Computed values

monoclinic ScGa7N8 in Cm, vanadium substituting for scandium, growth conditions most conducive to defect formation by r²SCAN with HSE06 band edges (remark: further charges may be stable) => E_f(q = +2, EF = E_VBM) -3.79 eV, E_f(q = +1, EF = E_VBM) -2.09 eV, E_f(q = 0, EF = E_VBM) 0.25 eV
(112)-oriented tetragonal Mg5SeS4 surface in I4/mmm, outermost layer MgS, subsurface MgS, MgS and MgS, from the bulk band edges by DFT (r2SCAN) => ionisation energy 5.6 eV
tetragonal LiCuO in I4/mmm, self-trapped electron polaron by DFT (r2SCAN) (remark: no self-trapped carrier was found) => trapping energy E_trap 0.00 eV
hexagonal La3ZnGaSe7 in P6_3, hydrogen interstitial defect (H_i), growth conditions most conducive to defect formation by r²SCAN+rVV10 with HSE06 band edges (remark: further charges may be stable) => E_f(q = +1, EF = E_VBM) 0.72 eV, E_f(q = -1, EF = E_VBM) 2.70 eV
monoclinic SrCuScSe3 in P2_1/m, lithium substituting for strontium (LiSr) by hybrid DFT (HSE06) => acceptor ionization energy (0/1−) 0.04 eV, charge-state transition level (0/1−) under the CBM 1.26 eV
tetragonal In2Se2S in I4_1md, fluorine substituting for selenium (FSe), growth conditions most conducive to defect formation by r²SCAN+rVV10 with HSE06 band edges (remark: further charges may be stable) => E_f(q = +1, EF = E_VBM) -0.23 eV, E_f(q = -1, EF = E_VBM) 2.59 eV
triclinic Bi25GaO39 in P1, native oxygen interstitial (O_i), growth conditions most conducive to defect formation by r²SCAN with HSE06 band edges => E_f(q = -2, EF = E_VBM) 3.98 eV
SnVO(PO4) in P-1, (100) surface, ending in O over Sn, from the bulk band edges by r²SCAN+U => electron affinity χ 3.6 eV
o-hafnium oxide in Pca2_1, magnesium-silicon pair (MgHf–SiHf) by DFT (r2SCAN) (remark: some electrons of Mg_Hf–Si_Hf(-4) may be the host's own; Mg_Hf–Si_Hf(-4) may not be converged) => E_bind (positive if bound) for Mg_Hf[2−] + Si_Hf[2−] → (Mg_Hf-Si_Hf)[4−] -0.24 eV
triclinic calcium metagermanate in P-1, lithium substituting for calcium (LiCa), Wyckoff 2i, x = 0.28, y = 0.89, z = 0.87, growth conditions giving the defect its lowest formation energy by r²SCAN with HSE06 band edges => formation energy with the Fermi level at midgap 0.90 eV
TlCuThSe3 in Cmcm, N on Se's site, site 8f at 0 0.37 0.57, in the growth that favours it most by r²SCAN+rVV10 with HSE06 band edges (remark: further charges may be stable) => E_f(q = 0, EF = E_VBM) 2.05 eV, E_f(q = -1, EF = E_VBM) 2.47 eV
Y0.75Ca0.25Mn2Ge2 in I4/mmm, statistically disordered mixed crystal by DFT (r2SCAN) => mean first-shell distance R for Ca–Mn pairs 3.42 Å, mean first-shell distance R for Ca–Ge pairs 3.17 Å, mean first-shell distance R for Y–Mn pairs 3.41 Å, mean first-shell distance R for Y–Ge pairs 3.16 Å
(001)-oriented orthorhombic LaPdO3 surface in Pnma, outermost layer 2 O, subsurface O by DFT (r2SCAN) => shift of the outer O atoms toward the vacuum, relative to the slab midplane -0.27 Å
tetragonal NaPrO2 in I4_1/amd, hydrogen interstitial defect (H_i) by hybrid DFT (HSE06) (remark: 4f levels left out) => charge-state transition level (1+/1−) referenced to the VBM 3.58 eV, charge-state transition level (1+/1−) under the CBM 1.15 eV
(001)-oriented tetragonal BaPdAuIn2 surface in P4/nmm, outermost layer Ba, subsurface In and, on the other side, outermost layer Au, subsurface 2 In by DFT (r2SCAN) => average surface energy of the two slab faces 0.84 J m⁻², mean direction-averaged surface stress (tensile positive) -0.4 N/m
wurtzite aluminum nitride in P6_3mc, sulfur substituting for nitrogen (SN) by hybrid DFT (HSE06) (remark: shallow levels aren't counted) => maximum stable charge 1 e, min. stable charge state 0 e
orthorhombic Rb2Pd3Se4 in Fddd, fluorine substituting for selenium (FSe) by r²SCAN+rVV10 with HSE06 band edges => charge-state transition level (1+/0) referenced to the VBM 0.71 eV, donor ionization energy (1+/0) 0.92 eV, acceptor ionization energy (0/1−) 1.28 eV, charge-state transition level (0/1−) under the CBM 0.35 eV
tetragonal Cd2SnGeP4 in I-4, aluminum substituting for germanium (AlGe) by hybrid DFT (HSE06) (remark: further charges may be stable) => charge-state transition level (1+/1−) referenced to the VBM 0.12 eV, charge-state transition level (1+/1−) under the CBM 1.28 eV
monoclinic HZO in Pc, strontium-vacancy pair (SrHf–VO), alloy with ordered site occupancy by DFT (r2SCAN) => metastable charge-state transition level (1+/0) referenced to the VBM 0.08 eV, metastable charge-state transition level (2−/3−) referenced to the VBM 4.59 eV, metastable charge-state transition level (3−/4−) referenced to the VBM 4.51 eV
Cu2ZnSiS4 in Pc, N on S's site, site 2a at 0.16 0.17 0.5 by r²SCAN with HSE06 band edges (remark: further charges may be stable) => acceptor ionization energy (0/1−) 0.72 eV, charge-state transition level (0/1−) under the CBM 2.34 eV
monoclinic Tb3ONSe2 in C2/m, fluorine substituting for oxygen (FO), growth conditions most conducive to defect formation by r²SCAN with HSE06 band edges => formation energy with the Fermi level at midgap -0.92 eV
L10 titanium aluminide, isolated Pt solute atom by DFT (r2SCAN) (remark: it replaces Al) => solution enthalpy at the solid solubility limit -0.02 eV, change in volume on solute incorporation -1.1 Å³ per solute atom
CaCu2S2 in P-3m1, (0001) surface, ending in Cu over S by DFT (r2SCAN) => surface energy γ 0.4 J m⁻²
rutile germanium dioxide in P4_2/mnm, arsenic-nitrogen pair (AsGe–NO) by hybrid DFT (HSE06) (remark: As_Ge–N_O(+6) may not be converged; the host may rearrange around As_Ge–N_O(+6); shallow levels aren't counted) => maximum stable charge 6 e